First-principles data

B1 N1 (F-43m), P substitutional on B, net charge +1, 1 unpaired e⁻, 1E20 defects/cc, free-carrier scattering omitted by PBEsol (partly with r2SCAN force constants) + T-matrix and Boltzmann transport (remark: the same calculation in r2SCAN missed its lab check on dopants that give free carriers; leaves out scattering by the defect's spin or reorientation) => mean rate of pure mass-difference scattering of phonons by defects at 3 THz 0.065 ns⁻¹, mean rate of pure mass-difference scattering of phonons by defects at 4 THz 0.23 ns⁻¹, mean rate of pure mass-difference scattering of phonons by defects at 6 THz 1.5 ns⁻¹, mean rate of pure mass-difference scattering of phonons by defects at 8 THz 7.4 ns⁻¹, mean rate of pure mass-difference scattering of phonons by defects at 12 THz 120 ns⁻¹, mean rate of pure mass-difference scattering of phonons by defects at 16 THz 79 ns⁻¹
the reaction CH2N* → CH2* + N* on Si-terminated MnP-type RhSi(011) (axes b < a < c) by harmonic transition-state theory on optB88-vdW//rev-vdW-DF2 (remark: the same calculation in rev-vdW-DF2 missed its lab check on barriers) => lg(k_fwd/s⁻¹) at 200 °C -9.3, lg(k_fwd/s⁻¹) at 300 °C -5.6, lg(k_fwd/s⁻¹) at 400 °C -3.0, log10 of the reverse reaction rate per site in s⁻¹ at unit coverages and 300 °C 3.3
bare Ru(0001), reaction Ru(tmm)(CO)3 → C7H5O3Ru* + H* (by C-H scission; Ru(tmm)(CO)3 = tricarbonyl(trimethylenemethane)ruthenium) at a full inhibitor layer of HCOOH (bound by HCOOH → CHO2* + ½ H2; 7.6 per nm²), less one molecule per cell,, 1.57 nm² cell, gas at 10 Pa by transition-state theory on r2SCAN+rVV10 (remark: not checked against measurements; an unconfirmed saddle; assumes that the H is carried off; the inhibitors move aside, over an unknown barrier; with estimated vibrations) => log10 of the site-normalised net rate (s⁻¹) at 150 °C, parallel reactions not considered -12.0, log10 of the site-normalised net rate (s⁻¹) at 250 °C, parallel reactions not considered -9.9, log10 of the site-normalised net rate (s⁻¹) at 350 °C, parallel reactions not considered -8.5
H2(ads) on CoSi2(110) with Co/Si termination by rev-vdW-DF2 (remark: this method missed its lab check) => ΔE_ads (negative for stable adsorption) -0.39 eV
α-quartz SiO2, Si vacancy defect, charge -1, spin 1/2, about C1 symmetry, nucleus: Si with 4 O at 1.61 to 1.64 Å, 3.68 Å from the atom with the most spin by DD-PBE0 on HSE06 geometries (remark: this charge is never the stable one) => Voronoi spin population of the atom 0.000 electrons
cadmium-doped wurtzite ZnO (41.7% of cation sites), zero stress, one Zn28Cd20O48 special quasirandom structure (SQS), single-domain by r2SCAN+rVV10 (remark: not checked against measurements; the gap is narrow, which makes responses unsure) => 33 component of the piezoelectric stress tensor e 1.49 C m⁻², 31 component of the piezoelectric stress tensor e -0.67 C m⁻², 15 component of the piezoelectric stress tensor e -0.56 C m⁻², clamped-film piezoelectric coefficient e31,f -1.66 C m⁻²
gallium zinc oxide (amorphous, 5 Ga per 1 Zn), O atom (bonded to 3 Ga; to 2 Ga and 1 Zn without the defect; 3.54 Å from the defect) at interstitial H (charge +1; as a hydroxyl; nearest metals Ga at 2.3 Å, Ga at 2.4 Å, Ga at 2.5 Å, Ga at 2.5 Å and Ga at 3.1 Å) by HSE06 on r2SCAN geometries (remark: such values missed their lab check; a learned potential made the glass) => C_Q (e²qQ/h) of ¹⁷O 4.91 MHz
CHC* on Rh(211), supercell area of 1.07 nm² by r2SCAN+rVV10//rev-vdW-DF2 (remark: the slab's lower magnetic state isn't used) => average formation energy per adsorbed species at 0.9 per square nanometre, relative to CH4 and H2 in the gas phase 1.59 eV, average formation energy per adsorbed species at 2.8 per square nanometre, relative to CH4 and H2 in the gas phase 1.65 eV, average formation energy per adsorbed species at 3.7 per square nanometre, relative to CH4 and H2 in the gas phase 1.85 eV, average formation energy per adsorbed species at 4.7 per square nanometre, relative to CH4 and H2 in the gas phase 2.06 eV, average formation energy per adsorbed species at 5.6 per square nanometre, relative to CH4 and H2 in the gas phase 2.20 eV, average formation energy per adsorbed species at 6.6 per square nanometre, relative to CH4 and H2 in the gas phase 2.37 eV